Simulation summary

Ta4SnC2Te (P-6m2); PET-MAD-S 1.6 (machine-learned potential); elastic tensor component C44 84.14 GPa; Hill-averaged Poisson ratio 0.295; isotropic aggregate V_P 4.580 km s⁻¹; transverse elastic wave velocity in the polycrystal 2.470 km s⁻¹; Debye temperature (elastic) 325.8 K
Zn2SSe (P-4m2); DFT (LDA) (remark: doubtful: it includes the strain energy of another functional's geometry); relative energy vs. the Cm polymorph -4.56 meV per atom
SnH7N3O3 (P21/c); DFT-r2SCAN; mean high-frequency relative permittivity 2.534; direction-averaged n(0) 1.592
La2Au6Al (P-3m1); MACE-MPA-0 (machine-learned potential) (remark: without LO-TO splitting); highest optical phonon frequency at Γ 241 cm-1
As2TeSeBr2 (Pm), ordered Pm structure with 62% unlike-atom pairs; DFT (LDA) (remark: doubtful: it includes the strain energy of another functional's geometry); ΔE relative to the Pm ordered structure (46% unlike pairs) 148.3 meV per atom
TaNb3P4 (P21/m), at 3 GPa; r2SCAN+rVV10; electronic DOS in a window of about ±0.4 eV centered on the Fermi energy 0.573 states/eV per atom
Mg6Pd2AlGa (Pmm2), uniaxial strain ε = -0.5% along [010]; DFT (LDA); electronic DOS in a window of about ±0.2 eV centered on the Fermi energy 0.366 states/eV per atom
Pb7SnS6Se2 (P2/m); DFT-HSE06; ΔH_f -0.53 eV/atom